Calculated properties

adsorbate-free Pt (111) facet, Cl atom (bonded to 3 Pt of the surface) of the adsorbed product of the step MoO2Cl2 → MoO2Cl* + Cl*, coverage = 0.94/nm2; r²SCAN+rVV10 (remark: the program warned about the relaxation's electronic state; the product may have lower forms); smallest r(Cl–Pt) to a substrate atom 2.46 angstrom; maximum Cl–Pt bond distance to the substrate 2.48 angstrom; vertical distance above the highest heavy atom of the adsorbate-free surface 1.8 angstrom